DFT results

| formula | symmetry | theory | largest shear thickness coupling k2 [%] | largest clamped film e31f [C/m²] | largest harvesting figure [GPa] |
|---|---|---|---|---|---|
| cubic Ag3TaTe4 | P-43m | r2SCAN+rVV10 and r2SCAN | 2.1 | 0.15 | 0.34 |
| monoclinic ordered Hf0.5Zr0.5O2 | P21 | r2SCAN | 2.2 | 1.51 | 10.2 |
| Cu8GeS6 | Pmn21 | r2SCAN | 16.9 | 1.37 | 9.4 |
| monoclinic Cu2HgSiTe3S | Cm | r2SCAN+rVV10 and r2SCAN | 3.6 | 0.58 | 2.4 |
| monoclinic Sr2FeAl3O8 | P21 | r2SCAN+U and HSE06 | 4.7 | 0.46 | 2.4 |
| tetragonal MgCdZn2Te4 | I-42m | r2SCAN+rVV10 and r2SCAN | 0.1 | 0.05 | 0 |
| trigonal GaSiPS | P3m1 | r2SCAN+rVV10 and r2SCAN | 0.2 | 0.04 | 0.02 |
| wurtzite-derived Mg2SbN3 | - | r2SCAN | 10.9 | 1.13 | 12.5 |
| MgInGaTe4 | I-4 | r2SCAN+rVV10 and r2SCAN | 0.6 | 0.12 | 0.15 |
| hexagonal LiClO4·3H2O | P63mc | r2SCAN+rVV10 and r2SCAN | 0.2 | 0.05 | 0.05 |
| ZnIn2Se4 | I-4 | r2SCAN+rVV10 and r2SCAN | 1.8 | 0.25 | 0.7 |
| monoclinic lanthanum diphosphide | Cc | r2SCAN | 0.3 | 0.26 | 0.33 |
| cubic Li2ZnGe | F-43m | r2SCAN | 4.1 | 0.91 | 2.9 |
| tetragonal MnGaAlSe4 | I-4 | r2SCAN+rVV10 and HSE06 | 0.6 | 0.15 | 0.29 |
| rhombohedral CaTi(SO4)3 | R3c | r2SCAN | 0.5 | 0.19 | 0.33 |
| Al9CrO12(BO3)2 | P1 | r2SCAN+U and HSE06 | 0.4 | 0.18 | 0.51 |
| BaMg3(CO3)4 | R32 | r2SCAN | 4.2 | 0.62 | 5.4 |
| DyCrO4 | I4122 | r2SCAN+U and HSE06 | 0.1 | 0.15 | 0.26 |
| tetragonal aluminum arsenate | I-4 | r2SCAN | 3.9 | 0.30 | 2.4 |
| monoclinic AgScP2O7 | C2 | r2SCAN | 11.9 | 0.90 | 6.9 |
| C4H12BKO12Sr | P1 | r2SCAN+rVV10 and r2SCAN | 11.6 | 0.49 | 4.9 |
| hexagonal Y3NiAlS7 | P63 | r2SCAN and HSE06 | 2.4 | 0.41 | 1.3 |
| Cu3PS4 | Pmn21 | r2SCAN | 0.4 | 0.18 | 0.3 |
| orthorhombic SrCu2GeSe4 | Ama2 | r2SCAN | 0.8 | 0.26 | 0.61 |
| tetragonal MnAlSi | I4mm | r2SCAN | 3.1 | 1.60 | 7.0 |
| AgGaTeS | Cc | r2SCAN+rVV10 and r2SCAN | 2.6 | 0.34 | 1.3 |
| Ag2NiVS4 | P-42m | r2SCAN+U and HSE06 | 0.4 | 0.07 | 0.09 |
| orthorhombic HgBeTe2 | Pna21 | r2SCAN+rVV10 and r2SCAN | 0.3 | 0.11 | 0.1 |
| cubic CaMgNiH4 | P213 | r2SCAN | 4.0 | 0.56 | 1.5 |
| chalcopyrite Ga0.5Al0.5P | - | r2SCAN | 0.1 | 0.07 | 0 |
| trigonal SrMnIrO6 | P312 | r2SCAN+U and HSE06 | 0.2 | 0.27 | 0.46 |
| tetragonal BaSrMo2O8 | I-4m2 | r2SCAN | 0.3 | 0.09 | 0.13 |